Simulation summary

Calculations on Co(CH2CHCH2)(CO)3* → Co(CH2CHCH2)(CO)2* + CO* on the Co/Si-terminated CoSi(100) surface with 20.5 preadsorbed Co atoms/nm² (1.56 nm² surface supercell) with r²SCAN+rVV10//rev-vdW-DF2 (remark: the same calculation in rev-vdW-DF2 missed its lab check on clean surfaces' barriers; the energy of spin polarization is rev-vdW-DF2's; an adsorbed state may be short-lived; it may split as it lands; the barrier may be far too high, as the top wasn't joined to the reactant; no saddle, as the path falls straight to the products; the slab's lower magnetic state isn't used) yield a proposed-path barrier height above the adsorbed initial state of 0.43 eV.

Calculations on an ordered monolayer of the aminosilane C10H17NSi (O-H* + R-SiMe2(NMe2) → O-SiMe2R* + HNMe2, R = phenyl) on α-quartz SiO2(10-10) with 7.6 vicinal silanols per nm² (2.55 molecules per nm², 2 per cell) with r²SCAN+rVV10 on rev-vdW-DF2 geometries (remark: this kind of calculation missed its lab check; such changes were mostly too negative) yield a work function shift relative to the uncoated surface, from the vacuum potential step in the absence of band bending of -1.14 eV.

With RPBE, we obtain for a single Pd adatom on bare TaC(100) (remark: the same calculation in r2SCAN+rVV10 missed its lab check on barriers) a lowest hopping diffusion barrier of 0.334 eV.

Calculations on the etch step (*N)(*O)2Si(NH2) + HF(g) + NH3(g) → (*O)2SiF(NH2) + *NH + NH3(g) (HF breaking the Si-N back bond, with NH3 as the proton's relay) on amorphous Si2N2O terminated with 1.7 NH2, 3.4 OH and 3.4 NH groups per nm² (attack on the 1.72 Å bond of the Si with pre-reaction bonds to O (1.63, 1.64 Å) and N (1.71, 1.72 Å), in a cell of 1.18 nm²) with r²SCAN+rVV10 (remark: not checked against measurements; one patch of a glass that a learned potential made; one site of one small amorphous model; the surface is metastable, as it has a lower form) yield a ΔEr for the most favorable site identified (isolated reactants → isolated products) of -0.68 eV.

With harmonic transition-state theory on RPBE//rev-vdW-DF2, we obtain for the reaction Al(acac)I* → AlI* + acac* on Al/Cu-terminated θ-CuAl2(101) (acac: acetylacetonate) a log10(kf/s⁻¹) at 200 °C of 6.1, a log10(kf/s⁻¹) at 300 °C of 7.7, a log10(kf/s⁻¹) at 400 °C of 8.8 and a base-10 logarithm of the per-site reverse rate constant in s⁻¹ at 300 °C and unit coverages of 6.0.

With DFT (PBEsol), we obtain for the (111) face of cubic cobalt (Fm-3m) (assuming the surface does not reconstruct) (remark: not checked against measurements) a work function φ of 5.2 eV. Measurements on Co (fcc, Fm-3m) find a work function of 5 eV.

Calculations on As on N's site next to Fe on Ga's site in wurtzite GaN (P63mc) (charge +2, spin 5/2, about Cs symmetry, nucleus: N with 1 Fe at 1.91 Å and 3 Ga at 1.95 to 1.99 Å, 1.91 Å from the atom with the most spin, mean of 2 alike) with r²SCAN on HSE06 geometries (remark: a state with opposed spins is lower; not HSE06's ground state; not a gapped ground state in this method; in a test radical the isotropic part was over 25% off the all-electron value) yield an isotropic hyperfine parameter A_iso of ¹⁴N of 4.71 MHz and a dipolar hyperfine coupling T of ¹⁴N (A∥ = A_iso + 2T) of 0.61 MHz.

With rev-vdW-DF2, we obtain for an ordered monolayer of the carboxylic acid C13H23F3O2 (R-COOH → RCOO* + ½ H2, R = 12,12,12-trifluorododecyl) on unmodified NiAl (110) surface (Γ = 4.33 molecules nm⁻², 1/cell) (remark: this kind of calculation missed its lab check; such changes were mostly too negative) a work function difference (coated minus uncoated) of -0.42 eV.

Calculations on HCN/Rh(100) with r²SCAN+rVV10//rev-vdW-DF2 (remark: the same calculation in rev-vdW-DF2 missed its lab check) yield an adsorption energy (negative values indicate binding) of -2.47 eV and an E_form (ref. CH4(g), NH3(g), H2(g)) of 1.12 eV.

Calculations on C on N's site next to Ca on Al's site in wurtzite AlN (P63mc) (in its lowest form at each charge) with HSE06 hybrid DFT (remark: not checked against measurements) yield a relaxation volume of the defect with charge 0 of 14.5 Å³, a slope of the defect formation energy versus biaxial strain in the (001) plane (tensile positive) for charge state 0 of -295 meV/%, a lowest slope of formation energy vs. tensile strain among defect orientations, uniaxial stress along [100], charge 0 of -136 meV/% and a rate of change of the formation energy with uniaxial-stress tensile strain along [100], q = 0, highest value over orientations of -89 meV/%.

With PBE0-D4//rev-vdW-DF2, we obtain for solid Ir(C10H16)(C5Me5) (C10H16 has SMILES CC1=C(C)C(C)C(C)=C1C) (molecular crystal, space group Pbca, 8 formula units per primitive cell, hypothetical packing copied from the Rh analogue) (remark: the same calculation in rev-vdW-DF2 missed its lab check on differences between like compounds) an electronic sublimation energy (no vibrational corrections) of 92.0 kJ mol⁻¹, a sublimation enthalpy at 298 K from the static energy with a −2RT correction of 87.1 kJ mol⁻¹ and a D4 term of the sublimation energy excluding zero-point and thermal effects of 107.1 kJ mol⁻¹.

With transition-state theory on PBEsol, we obtain for a single Ag atom adsorbed at the B step edge (triangular microfacet) of Pt(111) (remark: the same calculation in r2SCAN+rVV10 missed its lab check on barriers) a per-path rate constant for interlayer hopping down the step at 25 °C of 1.1e+06 s⁻¹, a per-path rate constant for interlayer hopping down the step at 100 °C of 1.9e+07 s⁻¹, a per-path rate constant for interlayer hopping down the step at 250 °C of 5e+08 s⁻¹ and a per-path rate constant for interlayer hopping down the step at 400 °C of 3.1e+09 s⁻¹.

Calculations on an In atom (bonded to 5 O; 3.36 Å from the defect) at an O vacancy (charge +2; the missing O was bonded to 2 In and 2 Zn; nearest metals Zn at 2.3 Å, Zn at 2.4 Å, In at 2.5 Å, In at 2.6 Å and Zn at 2.9 Å) in amorphous In-Zn oxide (In:Zn = 1:3) with r2SCAN meta-GGA (remark: such values missed their lab check, which had only other elements; a learned potential made the glass) yield a ¹¹⁵In quadrupole coupling C_Q (eQV_zz/h) of 178 MHz and an asymmetry parameter of the nuclear quadrupole interaction of 0.67.

Calculations on an O atom (neighbours In at 2.08 Å (which has 5 O), Zn at 2.11 Å (4 O), In at 2.20 Å (5 O), In at 2.36 Å (6 O); 2.85 Å from the defect) at an O vacancy (charge 0; the missing O was bonded to 2 In and 1 Zn; nearest metals Zn at 1.7 Å, In at 2.1 Å, In at 2.5 Å, Zn at 2.7 Å and In at 3.0 Å) in amorphous oxide of In and Zn in the atomic ratio 5:1 with LAK with a full core hole on r²SCAN geometries (remark: such values missed their lab check; a learned potential made the glass; it may ionize in a larger cell) yield a ΔE_onset (O K-edge XAS, relative to the same atom without the defect) of -0.31 eV and an O K-edge absorption centroid shift relative to the same atom without the defect of -0.06 eV.

With rev-vdW-DF2, we obtain for solid Pb(C4H10NS)2 (C4H10NS has SMILES CN(C)CC[S-]) (molecular crystal, space group P212121, 4 formula units per primitive cell) a ρ of 2.170 g cm⁻³, a shortest lattice parameter of 10.405 Å, an intermediate lattice parameter of 10.668 Å, a longest cell axis length of 11.460 Å and a lowest optic mode frequency at the Brillouin-zone centre of 22 cm⁻¹.

Calculations on the reaction MoH2Cp2* → MoH2(Cp)* + (Cp)* on Mo(111) with optB88-vdW//rev-vdW-DF2 (remark: the same calculation in rev-vdW-DF2 missed its lab check; the barrier may be far too high, as the path may not begin at the reactant's lowest pose; it probably has a faster way to split; no saddle, as the path falls straight to the products) yield an E_max of the proposed path vs. gas-phase reactant of -3.74 eV.

With r2SCAN meta-GGA, we obtain for Si on Hf's site next to W on Hf's site in HfZrO4 (Pc) (polar orthorhombic phase, Hf and Zr in alternate (001) planes, charge +2, C1 symmetry, local vibrational mode: the 3rd highest of 3 found about its light atoms) (remark: its lab check passed, but had no case like this; may lie within the host's longitudinal optical band) a harmonic vibrational frequency shift on substituting ³⁰Si for the defect's ²⁸Si of -9.4 cm⁻¹.

With optB88-vdW//rev-vdW-DF2, we obtain for the reaction Hf(N(CH3)2)3(Cp)* → Hf(CH3NCH2)(N(CH3)2)2(Cp)* + H* on Hf/N-terminated HfN(100) (remark: this method puts whole depositions too far uphill) a reaction energy at infinite separation of the adsorbed species of -0.94 eV.

With DD-PBE0 on r²SCAN geometries, we obtain for Mo interstitial in a-ZrO2 (q = +5, midgap Fermi level, mean over the most stable site in each supercell) (remark: not checked against measurements; a learned potential made the glass) an insertion energy relative to an isolated Mo atom of -6.37 eV.

Calculations on a C atom (bonded to 3 H and Al) of intact adsorbed AlMeCl2 on bare Cu(111) (coverage 1.14 per nm²) with r²SCAN+rVV10 yield a carbon–hydrogen bond length of 1.09 Å, a carbon–aluminum bond length of 1.95 Å and a height above the topmost non-hydrogen atom of the adsorbate-free surface of 3.4 Å.

Calculations on the reaction N2O* → NO* + N* on Ir(111) precovered with 9.7 O per nm² (1.03 nm² cell) with harmonic transition-state theory on optB88-vdW//rev-vdW-DF2 (remark: the same calculation in rev-vdW-DF2 missed its lab check on clean surfaces' barriers; the layer rearranges into a higher form than its reference, and a lower one may exist; the search may have missed a lower arrangement of the layer) yield a log10(kf/s⁻¹) at 200 °C of -4.6, a log10(kf/s⁻¹) at 300 °C of -1.9, a log10(kf/s⁻¹) at 400 °C of 0.0, a base-10 logarithm of the per-site reverse rate constant in s⁻¹ at 300 °C and unit coverages of 6.9 and a log10 of the reactive sticking coefficient at 300 °C, neglecting site blocking by the layer of -13.7.

Calculations on bulk InSb (F-43m) in which 6.25% of the antimony sites are occupied by oxygen (impurity density 9.0×10²⁰ cm⁻³) (non-SOC calculation, ordered array of charge-neutral dopants, undoped r2SCAN+rVV10 cell parameters) with r2SCAN meta-GGA (remark: not checked against measurements; its carriers are neither clearly free nor bound) yield a doping-induced valence band edge shift (aligned at the host cores) of -0.148 eV, a valence-band-edge spectral weight after doping of 78 % and a projection of the VBM state onto O of 1.8 %.

With r²SCAN+rVV10, we obtain for a bilayer of H-WSeTe (Te-W-Se from the bottom) on H-WSeTe (Se-W-Te from the bottom) sliding from AbA BaB to AbA CbC stacking (anion positions in capital letters, lowest atomic plane first) (remark: not checked against measurements) an interlayer τ_max (sliding from AbA BaB) of 760 MPa.

Calculations on gaseous SiF(NH3) (name: amminefluorosilicon) with binary-encounter-Bethe (BEB) theory on G0W0 levels//ωB97X-D3(BJ) (remark: not checked against measurements) yield a 8 eV total electron ionisation (EI) cross-section of 0.574 Å², a 10 eV total electron ionisation (EI) cross-section of 1.16 Å², a 12 eV total electron ionisation (EI) cross-section of 1.87 Å², a 15 eV total electron ionisation (EI) cross-section of 2.77 Å², a 20 eV total electron ionisation (EI) cross-section of 4.29 Å² and a 30 eV total electron ionisation (EI) cross-section of 6.50 Å².

With rev-vdW-DF2, we obtain for the reaction SiH3CH3* → SiH2CH3* + H* on Si-terminated MnP-type RhSi(011) (axes b < a < c) precovered with 4.4 PF3 per nm² (1.58 nm² cell) (remark: this method missed its lab check on clean surfaces' barriers; any barrier to entering the layer is left out) an ETS relative to the gas-phase reactant of -0.20 eV.

With HSE06 ΔSCF on r²SCAN+rVV10 geometries, we obtain for a surface Hf atom (bonded to 3 O and 4 F, and to O of the adsorbate; 2.1 Å below the adsorbate-free surface's top heavy atom) beside intact adsorbed CoCp(CO)2 on fluorinated m-HfO2(-111) at a coverage of 18.3 F atoms nm⁻² (coverage 0.76 × 10¹⁴ cm⁻²) (remark: its lab check passed, but had no case like this; the surface is metastable, as it has a lower form; a bond of the surface opens; less sure, as electrons probably drifted into a level that the hole pulls down; less sure for a transition metal in a compound) a Hf 4f7/2 binding energy shift relative to the substrate peak of 0.75 eV.

Calculations on an O atom (neighbours Ga at 1.88 Å (which has 4 O), In at 2.10 Å (6 O), In at 2.25 Å (5 O), Zn at 2.44 Å (5 O); 3.33 Å from the defect) at an O vacancy (charge +2; the missing O was bonded to 3 In and 1 Ga; nearest metals Ga at 2.0 Å, In at 2.3 Å, In at 2.4 Å, In at 2.9 Å and In at 3.5 Å) in amorphous mixed oxide of indium, gallium and zinc in the atomic proportions 10:1:1 with HSE06 on r²SCAN geometries (remark: such values missed their lab check; a learned potential made the glass; includes a lasting rearrangement of the glass) yield a ¹⁷O QCC (C_Q) of 4.47 MHz and an asymmetry parameter of the nuclear quadrupole interaction of 0.41.

With HSE06 on r²SCAN+rVV10 geometries, we obtain for polar orthorhombic (Pca21) HfO2 with Sc on 6.25% of the cation sites and compensating vacancies on 1.56% of the O sites ((001) film at -2% biaxial strain, one quasi-random Hf30Sc2O63 cell, uniform polarization reversal through the tetragonal structure) (remark: not checked against measurements) a barrier height for polarization switching of 60.6 meV per formula unit.

Calculations on the exchange reaction Ta(CH3)2I3(g) + Al(CH3)3(g) → Ta(CH3)3I2(g) + Al(CH3)2I(g) with collision-limit rate theory on ωB97M-V//ωB97X-D3(BJ) (remark: not checked against measurements; no saddle was found, and the real rate may be far lower; one step's saddle wasn't found in DFT) yield a log10 k∞ at 100 °C (upper limit, k∞ in cm³ molecule⁻¹ s⁻¹) of -9.6, a log10 k∞ at 200 °C (upper limit, k∞ in cm³ molecule⁻¹ s⁻¹) of -9.5, a log10 k∞ at 300 °C (upper limit, k∞ in cm³ molecule⁻¹ s⁻¹) of -9.5 and a log10 k∞ at 400 °C (upper limit, k∞ in cm³ molecule⁻¹ s⁻¹) of -9.4.

Calculations on the aqueous cleavage of the Si-H bond of SiH(CH3)2-H (a cluster model of hydrogen-rich SiC or SiCO) by F⁻ (1 M etchant, 3 more waters treated explicitly, associative channel) with PBE0-D3(BJ)/SMD//B3LYP-D4 (remark: this method missed its lab check) yield a ΔG of the reactant complex vs. separated reactants (25 °C) of 31.5 kJ mol⁻¹, a G_rel of the 1st TS (forming Si–F bond, 25 °C, zero at separated reactants) of 90.6 kJ mol⁻¹, a Gibbs free energy change at 25 °C from the separated reactants to the second intermediate, with the bond broken and a new group bonded to the central atom of 95.0 kJ mol⁻¹, a free energy of the third activated complex (H transfer) relative to the sum of the individual reactant free energies at 25 °C of 98.8 kJ mol⁻¹ and a ΔG of the product complex vs. separated reactants (25 °C) of 4.5 kJ mol⁻¹.

With r²SCAN ΔSCF on HSE06 geometries, we obtain for an O atom (bonded to 1 Si at 1.62 Å and 2 Hf at 2.08 to 2.52 Å; 2.8 Å from the defect's centre; 0.2 Å into the monoclinic HfO2 from the interface) at an O vacancy (charge -1; spin moment 1 μB; 0.6 Å into the amorphous SiO2 from the interface) in a stack of amorphous SiO2 with a monoclinic HfO2(001) overlayer (remark: atoms' shifts narrowly missed their lab check; one small model of the interface; the mean of any spin-split line) an O 1s core-level shift relative to the mean binding energy inside the defect-free monoclinic HfO2 of 0.04 eV.

Calculations on subsurface interstitial B under the N-terminated ε-TaN(10-11) surface (1.2 B atoms/nm², most stable site 2.15 to 4.3 Å deep) with rev-vdW-DF2 yield a max. host atom displacement of 0.32 Å and a host strain energy E_strain of 1.84 eV.